DFT results

DFT-r2SCAN predicts that Y6Ag5Al [Cmmm] has an Y 4d electron count per atom (filled states) of 2.1, an EF-referenced center of mass of the occupied Y 4d partial DOS of -1.95 eV, an Ag 4d electron count per atom (filled states) of 9.7, an EF-referenced center of mass of the occupied Ag 4d partial DOS of -5.25 eV, an Al 3p electron count per atom (filled states) of 2.6 and an EF-referenced center of mass of the occupied Al 3p partial DOS of -1.84 eV. r2SCAN+rVV10 predicts that CuHg2AlSe4 [I-4] has an ab-plane hole mass of 0.88 m0 and a hole effective mass along [001] of 0.84 m0.